Computed values

HSE06 run on O vacancy with extra NH, near the a-ZrO2/a-Al2O3 interface, at a depth of 0.1 Å in amorphous Al2O3 from interface 1 (remark: one site in one model; a metastable level; this method missed its lab check) finished: (+2/+1) charge transition level above the VBM of amorphous ZrO2 = 2.37 eV, (+1/0) charge transition level above the VBM of amorphous ZrO2 = 0.95 eV
LAK on r²SCAN geometries run on amorphous In-Ga-Zn oxide (In:Ga:Zn = 3:2:1), Ga atom (bonded to 4 O; 2.92 Å from the defect) at interstitial H (charge -1; as H on metal; nearest metals Ga at 1.6 Å, Ga at 2.9 Å, In at 3.0 Å, Zn at 3.5 Å and Ga at 3.5 Å) (remark: such values missed their lab check; a learned potential made the glass; usually not the lowest form at this charge; the sign means little, as η is near 1) finished: ⁷¹Ga QCC (C_Q) = 15.8 MHz
PBE0-D3(BJ)/SMD//B3LYP-D4 run on HCl + Ti(OH)(OSiH3)3 reaction yielding SiH3(OH) + TiCl(OH)(OSiH3)2 in water, solutes in molecular (undissociated) form, 1 M in pure water, implicit solvation only (remark: checked against only a few measurements) finished: ΔrG(25 °C) = -20.9 kJ mol⁻¹
r2SCAN run on diffusion of the interstitial Cu along the Σ11 (113)[1-10] symmetric tilt grain boundary in rock-salt TiN (remark: not checked against measurements; a path might leave an antisite behind) finished: [33-2] migration barrier = 3.00 eV, lowest activation energy for migration along the boundary minus that in the bulk = -0.38 eV, migration barrier in the easiest direction minus the bulk's, plus the segregation energy = -7.79 eV
transition-state theory on RPBE//r²SCAN+rVV10 run on hydroxylated m-ZrO2(001) with 7.5 bridging OH per nm², reaction O-AlMeCl* + H2O → O-AlCl(OH)* + CH4 (co-reactant's ligand exchange; following O-H* + AlMe2Cl → O-AlMeCl* + CH4; the grafted Al is bonded to two O and one OH of the surface), periodic cell with a 1.07 nm² cross section (remark: r2SCAN+rVV10 missed its lab check on barriers; a higher saddle may lie on the way; the barrier may be largely the molecule's release from another site) finished: log10 of the reaction rate per free site (s⁻¹) from the gas phase at 1 Torr and 200 °C = -3.4, log10 of the reaction rate per free site (s⁻¹) from the gas phase at 1 Torr and 300 °C = -2.5, log10 of the reaction rate per free site (s⁻¹) from the gas phase at 1 Torr and 400 °C = -1.8, lg(k/s⁻¹) for passage over the barrier from the adsorbed state at 100 °C = 2.7, lg(k/s⁻¹) for passage over the barrier from the adsorbed state at 200 °C = 4.8, lg(k/s⁻¹) for passage over the barrier from the adsorbed state at 300 °C = 6.2
ωB97M-V//ωB97X-D3(BJ) run on gas-phase ligand exchange Ir(Me-amd)(CO)2 + Si2H6 → IrH(CO)2 + CH3NC(CH3)N(CH3)SiH2SiH3, Me-amd: N,N'-dimethylacetamidinate (remark: not checked against measurements) finished: enthalpy of the singlet transition state for step 2 of 2 relative to the separated reactants at 298 K = 40.9 kJ mol⁻¹
PBEsol on HSE06 geometries run on hexagonal La2O3 (space group P-3m1), Y on La's site next to Y on La's site, charge -1, spin 1/2, about C1 symmetry, nucleus: La with 7 O at 2.31 to 2.77 Å, 6.65 Å from the atom with the most spin (remark: the defect's images may have set the spin's place) finished: site spin magnetisation (Voronoi-cell integration) = 0.008 electrons
r²SCAN on r²SCAN+rVV10 geometries run on organosilicate glass (SiCOH) with CH2 as a quarter of its bridges (modelled as Si32C16O48H32), reaction Si-C + HBr → Si-Br + H-C of one molecule with one Si-C bond, at one 1.87 Å bond picked for a low transition state, with the attacked Si bonded to 2 O and 2 C, and the leaving C to 2 H and 2 Si at angles of 108°, 108° and 120° to the bond (remark: the same calculation in r2SCAN+rVV10 missed its lab check on reaction energies; the glass is a bond-switching model) finished: ΔEr with respect to the isolated gas molecule and the empty glass host (exothermic if < 0) = 0.42 eV
optB88-vdW//rev-vdW-DF2 run on bond-breaking step H2O* → OH* + hydrogen adatom on iridium (211) with a preadsorbed CH2CHCH2 density of 1.8 nm⁻², simulation cell of 1.09 nm² in the surface plane (remark: not checked against measurements) finished: reaction energy for separately adsorbed reactants and products = -0.75 eV
ωB97X-D3(BJ) run on gas-phase abstraction Si(CH3)3(N(CH3)2) + NH2 → Si(CH2)(CH3)2(N(CH3)2) + NH3 finished: entropy change from separated reactants to the transition state on the doublet potential energy surface at 298 K and 1 bar = -141.1 J/(mol K), change in zero-point energy on going from the free reactants to the doublet transition state = -2.0 kJ mol⁻¹
optB88-vdW on rev-vdW-DF2 geometries run on bare (1-102) surface of α-Al2O3, ordered monolayer of the carboxylic acid C9H18O2 (R-COOH → RCOO* + H*, R = octyl, H* on a surface anion), 4.11 molecules/nm², 1 per cell (remark: not checked against measurements) finished: grafting energy per molecule from the vapour onto the ungrafted surface (favourable when negative) = -3.98 eV
r2SCAN run on an extra W atom in amorphous LaAlO3, charge 0, mean over cells' lowest sites (remark: a learned potential made the glass) finished: Bader charge on the W atom = 0.31 e, total magnetic moment = 0.0 μ_B
r²SCAN+rVV10 run on amorphous AlOF, ligand transfer F* + GeCl4 → Cl* + GeFCl3, which hands Cl to a top Al atom (originally bonded to 4 F and 2 O), lateral cell area of 1.39 nm² (remark: one site of one small amorphous model; the starting site has a lower form) finished: ZPE correction to Ea (from the adsorbed state) = -0.01 eV, ZPE(TS) − ZPE(separated reactants) = 0.01 eV, ZPE correction to E_ads before reaction = 0.02 eV, zero-point contribution to the reaction energy with reactants and products both at infinite separation = -0.01 eV
PBEsol run on low-cristobalite SiO2(101) (single-silanol coverage: 4.9 nm⁻²), band of the bend of OH bonded to Si (mixed with the Si-O stretch of OH bonded to Si; motion of the slab's own bonds; the lower in wavenumber of 2 such; 2 modes per cell) at the reacting site before the step O-HfCl3* + glycol → O-HfCl2(OCH2CH2OH)* + HCl (earlier: HfCl4 binds at O-H and loses Cl as HCl), lateral cell size 1.6 nm² (remark: not checked against measurements; less sure, as it couples to atoms that were held; rough, from few k-points) finished: in-plane infrared intensity Ix + Iy per cell = 380 km/mol
ωB97M-V/SMD//B3LYP-D4 run on second transition state of water-phase Si-C scission in the low-k organosilicate model Si(OH)3-CH3 by HF2⁻, no further explicit waters, etchant at 1 mol/L, associative path; at this point: Si-C breaks and H transfer finished: Wiberg bond order (WBO) of the silicon–carbon bond to the leaving group = 0.35, q_IAO(central Si) = 1.89 e, partial charge on the leaving carbon from intrinsic atomic orbital analysis = -0.96 e
PBEsol on HSE06 geometries run on ferroelectric orthorhombic hafnium(IV) oxide, W_Hf defect, charge 0, spin 1, about C1 symmetry, nucleus: Hf with 7 O at 2.03 to 2.25 Å, 3.48 Å from the atom with the most spin (remark: hardly checked against measurements for such a metal; the electron may be partly the host's own; the isotropic part lacks core polarization) finished: isotropic hyperfine coupling constant of ¹⁷⁷Hf = 8.19 MHz, axial part (A∥ − A_iso)/2 of the ¹⁷⁷Hf hyperfine tensor = 0.36 MHz
r2SCAN run on Rh (space group Fm-3m), Al-H pair (Al on Rh's site and interstitial H), 108-site supercell, 4.25 Å apart, sharing 1 host neighbour, H beside 6 Rh finished: shortest H-Rh interatomic distance = 1.94 Å
HSE06 run on O_N at a two-Si-backed N dangling-bond site near the Si2N2O/Si(001) interface, at a depth of 0.4 Å in amorphous Si2N2O from interface 1 (remark: one site in one model; this method missed its lab check) finished: Fermi contact coupling of 29Si at the atom carrying the most spin, charge state +1 = -293.1 MHz
r²SCAN+rVV10 run on initially clean Ru(0001) after adsorption of 5.3 F atoms per nm², lateral cell area of 0.76 nm² (remark: this method missed its lab check on level shifts) finished: ΔΦ relative to the unmodified surface = 0.75 eV
transition-state theory on RPBE with PBEsol's prefactor run on isolated Ni adatom on Ti(0001) under 3% biaxial tensile strain (remark: not checked against measurements; the adatom is metastable, as it's lower once it enters or rearranges the surface; only a scale, as the barrier is under 3 kT) finished: single-path hopping rate in the most favorable direction at 400 °C = 2.9e+11 s⁻¹
r²SCAN on r²SCAN+rVV10 geometries run on bare (110)-oriented tungsten surface, Mo atom (bonded to 8 C, and to 4 W of the surface) of intact adsorbed Mo(C6H6)2, areal coverage of 0.88 per square nanometer (remark: partly dissociated, with a bond stretched by over 18%) finished: ground-state Bader charge of Mo = 0.72 e, Mo Bader charge (core-hole state, incl. hole charge) = 0.30 e, extra electrons in the adsorbate's Bader volumes with the core hole relative to the ground state (overestimate of charge transfer) = 1.16
transition-state theory on rev-vdW-DF2//r²SCAN+rVV10 run on H/Si(100)-(2×1) with one H at each end of every dimer, reaction Si-H* + SiH3Me → Si-SiH2Me* + H2 (ligand exchange on a hydrogen-ended surface), periodic cell with a 1.18 nm² cross section (remark: not checked against measurements; a lower path may exist) finished: log10 of the reaction rate per free site (s⁻¹) from the gas phase at 1 Torr and 100 °C = -25.8, log10 of the reaction rate per free site (s⁻¹) from the gas phase at 1 Torr and 200 °C = -19.9, log10 of the reaction rate per free site (s⁻¹) from the gas phase at 1 Torr and 300 °C = -16.0, log10 of the reaction rate per free site (s⁻¹) from the gas phase at 1 Torr and 400 °C = -13.2, lg(k/s⁻¹) for passage over the barrier from the adsorbed state at 100 °C = -19.2, lg(k/s⁻¹) for passage over the barrier from the adsorbed state at 200 °C = -12.7
r²SCAN+rVV10 run on H-adsorbed GaAs(110) (θ = 8.9 H/nm², initially adsorbate-free surface), reaction 1/2 H2(g) → H(surface), lateral cell area of 1.35 nm² (remark: this method missed its lab check on metals) finished: average reaction energy from zero to this coverage = -0.18 eV, mean energy change of the reaction on going from 5.9 nm⁻² to this coverage = -0.24 eV
r2SCAN run on diamond-cubic germanium (space group Fd-3m), Sn_Ge–F_i, at the measured lattice, charge +1, C1 but nearly Cs symmetry, atom: the defect's F, with 1 Ge and 1 Sn as neighbours finished: on-site force constant along the stiffest axis (all other atoms fixed) = 17.4 eV/Å², second-largest eigenvalue of the single-atom Hessian (all other atoms frozen) = 3.57 eV/Å², minimum principal value of the onsite force-constant tensor Φii (all other atoms clamped) = 0.72 eV/Å²